Computed values

compound, system, functional, remark, "O vacancy filling energy relative to ½N2 (q = 0 empty, q = -1 filled, E_F at the CBM, negative if exothermic) [eV]", "O vacancy filling energy relative to ½N2 (q = +2 empty, q = -1 filled, E_F at the CBM, negative if exothermic) [eV]"
nitrogen substituting for oxygen in amorphous InGaZnO4 with a low density of 5.24 g/cm³, averaged across sites, r²SCAN, "a learned potential made the glass; not checked against measurements, and a related check on crystals missed", 0.34, 0.32